DFT results

DFT (PBEsol) gives RhIr2Fe(110) surface (Pmm2) (6.5 Å slab) (remark: not the ground state) an electronic density of states near the Fermi level (within about 0.2 eV) of 1.215 states/eV per atom, a spin polarization near EF of 3.31 % and a maximum local spin moment of 2.711 μB.
vdW-DF3-opt1 predicts that Ni8ScP2(001) surface (C2/m) (20.2 Å slab) has an electronic density of states near the Fermi level (within about 0.2 eV) of 0.688 states/eV per atom.
HSEsol predicts that VGeSb (P4/nmm) has an electronic density of states near the Fermi level (within about 0.2 eV) of 0.164 states/eV per atom.
hybrid DFT (HSE06) gives Al2InZn2(100) surface (I4/mmm) (4.0 Å slab) (remark: doubtful) an electronic density of states near the Fermi level (within about 0.2 eV) of 0.497 states/eV per atom.
MS-PBEl predicts that the (100) surface of VPt2Pd6 (Fmmm) (3.8 Å film) (remark: doubtful) has an electronic density of states near the Fermi level (within about 0.2 eV) of 1.029 states/eV per atom.
TM gives Sc4C2SbTe (P-6m2) an electronic density of states near the Fermi level (within about 0.2 eV) of 0.298 states/eV per atom.
MS1 predicts that the (10-10) surface of La2Pd4InAl (P-3m1) (3.9 Å film) has an electronic density of states near the Fermi level (within about 0.2 eV) of 0.701 states/eV per atom.
r2SCAN+SOC predicts that GaIr2YSi(100) surface (P4/nmm) (4.1 Å slab) (remark: doubtful) has an electronic density of states near the Fermi level (within about 0.2 eV) of 0.378 states/eV per atom.
hybrid DFT (HSE06) gives PdRu3Zr2Si3 (Amm2) an electronic density of states near the Fermi level (within about 0.2 eV) of 0.479 states/eV per atom.
hybrid DFT (HSE06) gives a (11-20) film of Ti6GaN (about 12 Å thick (on the ordered crystal's own axes), with Hf for the outermost Ti) an electronic density of states near the Fermi level (within about 0.2 eV) of 0.619 states/eV per atom.
optB88-vdW predicts that Y3C(11-20) surface (R-3m) (7.1 Å slab) has an electronic density of states near the Fermi level (within about 0.2 eV) of 0.965 states/eV per atom.
DFT (r2SCAN) predicts that Pt3RhSb8(0001) surface (R-3) (11.1 Å slab) has an electronic density of states near the Fermi level (within about 0.2 eV) of 0.437 states/eV per atom.
DFT (r2SCAN) gives IrRhCo2 (I-4m2) an electronic density of states near the Fermi level (within about 0.2 eV) of 1.137 states/eV per atom, a ⟨vF⟩ of 2.819 10⁵ m/s, a spin polarization near EF of -6.94 % and a maximum local spin moment of 1.978 μB.
DFT (PBEsol) gives Zr3Se2(100) surface (I4/mmm) (7.3 Å slab) an electronic density of states near the Fermi level (within about 0.2 eV) of 1.161 states/eV per atom.
DFT (r2SCAN) predicts that B19 RhMo(001) surface (Pmma) (4.8 Å slab) has an electronic density of states near the Fermi level (within about 0.2 eV) of 1.260 states/eV per atom.
DFT (r2SCAN) predicts that a (110) film of Al4CoRh5 (approximately 8 Å thick, with Ni on the outermost Al sites) has an electronic density of states near the Fermi level (within about 0.2 eV) of 0.651 states/eV per atom, a spin polarization near EF of -60.22 % and a maximum local spin moment of 2.408 μB.
DFT (r2SCAN) predicts that a (001) film of ZnRhMg (slab thickness of about 14 Å, surface indexed in the ordered cell) has an electronic density of states near the Fermi level (within about 0.2 eV) of 0.441 states/eV per atom.
BLYP gives Ga2BaGe2 (P-3m1) an electronic density of states near the Fermi level (within about 0.2 eV) of 0.227 states/eV per atom.
HISS predicts that PtTi6Te2(10-10) surface (P-62m) (18.7 Å slab) has an electronic density of states near the Fermi level (within about 0.2 eV) of 0.482 states/eV per atom.
DFT (r2SCAN) predicts that AgAu2SrGe (Imm2) has an electronic density of states near the Fermi level (within about 0.2 eV) of 0.408 states/eV per atom.
DFT (PBEsol) predicts that AlTa4Ge(100) surface (I422) (9.4 Å slab) has an electronic density of states near the Fermi level (within about 0.2 eV) of 0.797 states/eV per atom.
optB86b-vdW predicts that a (100) film of Pd4SrSi4 (slab thickness of about 8 Å, surface indexed in the ordered cell) has an electronic density of states near the Fermi level (within about 0.2 eV) of 0.293 states/eV per atom.
hybrid DFT (HSE06) gives a (100) film of SrCa2Zn2 (about 9 Å thick (on the ordered crystal's own axes)) an electronic density of states near the Fermi level (within about 0.2 eV) of 0.779 states/eV per atom.
r2SCAN+SOC gives In4AuTi5(101) surface (P4/mmm) (11.7 Å slab) an electronic density of states near the Fermi level (within about 0.2 eV) of 0.912 states/eV per atom.